With a mean-field microkinetic model on r2SCAN+rVV10//rev-vdW-DF2 (worse than guessing on published processes), we obtain for thermal ALD Rh on Rh(111), pulse sequence [RhCl(PF3)2]2 → Al(CH3)3 (doses: 10 Pa for 2 s then 100 Pa for 10 s, with 5 s purges) (remark: this model missed its lab check; the slab's lower magnetic state isn't used; no growth of Rh, with solid C favoured; that may be false, as this functional puts deposition too far uphill; not yet steady) a net Rh growth per cycle (400 °C) of 0.00 atoms/nm².